DFT results

With SevenNet-l3i5 (machine-learned potential), we obtain for CrNi12Sn3 in P4/mmm an elastic modulus C44 of 75.38 GPa, a ν_VRH of 0.346, a polycrystalline longitudinal elastic wave velocity vl of 5.290 km s⁻¹, an aggregate shear-wave velocity VS of 2.567 km s⁻¹ and a ΘD (elastic) of 370.3 K.
With DFT-r2SCAN, we obtain for Zn₃Cd₂MgS₆ in No. 156 (P3m1 order with 7% unlike pairs) an enthalpy of formation of -1.00 eV/atom.
Calculations on HgGe2O5 in P-1 with DFT-PBEsol yield a me* of 0.24 m_e.
Calculations on Cu₃LiNaKP₂ in No. 160 with DFT-r2SCAN (remark: doubtful) yield a reflectivity at 589 nm of 30.15 % and a k (589 nm) of 1.268.
With DFT-HSE06, we obtain for NbRb₃Te₄ in No. 217 an enthalpy of formation of -0.90 eV/atom.
Calculations on GaLi₂Ba in No. 166 with DFT-HSE06 yield a calculated band gap of 0.00 eV.
Calculations on LaHfSbO6 in P312 with mTASK (remark: doubtful: the run may have ended in a false, metastable or unconverged electronic or spin state) yield a calculated lowest direct band-gap energy E_dir of 5.348 eV.
With PET-MAD-S 1.6 (machine-learned potential), we obtain for Au6Al in R-3 (at 5 GPa) an atomic volume of 16.7 Å³/atom.
With DFT-PBEsol, we obtain for Mn₆CO₂ in No. 162 (at 10 GPa) a B0 of 203 GPa.
Calculations on MgHg2S3 in Cm (Cm order) with LAK (remark: doubtful: it includes the strain energy of another functional's geometry) yield an enthalpy of formation of -0.59 eV/atom.
Calculations on tricalcium tungstate (Ca₃WO₆) in No. 14 (+1.2% uniaxial strain along [100]) with DFT-r2SCAN (remark: doubtful) yield a hole effective mass (harmonic mean over directions) of 3.887 m_e.
Calculations on Ni₂Rh₅Re in No. 139 (at 8 GPa) with DFT-r2SCAN yield a net magnetic moment μ of 0.21 μB per atom.